Calculated properties

According to HSE06 on r2SCAN geometries, an O atom (neighbours Ga at 1.84 Å (which has 4 O), Zn at 1.91 Å (4 O), Zn at 1.91 Å (4 O); 3.47 Å from the defect) at an O vacancy holding one H (charge -1; as H on metal; the missing O was bonded to 2 Ga and 1 Zn; nearest metals In at 2.0 Å, In at 2.1 Å, In at 2.4 Å, Ga at 2.8 Å and Ga at 3.5 Å) in glassy InGaZnO4 (remark: such values missed their lab check; a learned potential made the glass; it may ionize in a larger cell; metals trap two of the electrons, and in HSE06 such forms are almost never as stable as charge +1) has an oxygen-17 quadrupolar coupling C_Q of 4.71 MHz and a ηQ of 0.66.
According to LAK on r2SCAN geometries, an O atom (neighbours Zn at 1.99 Å (which has 4 O), In at 2.18 Å (6 O), In at 2.20 Å (5 O), In at 2.20 Å (5 O); 2.79 Å from the defect) at an O vacancy holding one H (charge +1; as H on metal; the missing O was bonded to 3 In and 1 Zn; nearest metals Zn at 1.8 Å, In at 2.2 Å, In at 2.3 Å, In at 2.5 Å and In at 3.6 Å) in amorphous In-Ga-Zn-O (In:Ga:Zn = 5:1:3) (remark: such values missed their lab check; a learned potential made the glass; the sign means little, as η is near 1) has an oxygen-17 quadrupolar coupling C_Q of -1.37 MHz and a ηQ of 0.93.
At the r2SCAN meta-GGA level, an O atom (bonded to 2 In and 2 Ga; 3.49 Å from the defect) at interstitial H (charge +1; as a hydroxyl; nearest metals In at 2.7 Å, In at 2.7 Å, In at 2.8 Å, In at 3.2 Å and Ga at 3.4 Å) in amorphous In-Ga-Zn-O (In:Ga:Zn = 2:1:1) (remark: such values missed their lab check; a learned potential made the glass) shows an oxygen-17 quadrupolar coupling C_Q of 3.28 MHz and a ηQ of 0.52.
According to r2SCAN meta-GGA, an O atom (bonded to 2 Ga and 1 Zn; 3.51 Å from the defect) at interstitial H (charge -1; as H on metal; nearest metals Zn at 1.8 Å, In at 1.9 Å, Zn at 2.9 Å, Ga at 3.0 Å and Zn at 3.2 Å) in amorphous In-Ga-Zn-O (In:Ga:Zn = 1:1:2) (remark: such values missed their lab check; a learned potential made the glass; usually not the lowest form at this charge) has an oxygen-17 quadrupolar coupling C_Q of 4.01 MHz and a ηQ of 0.07.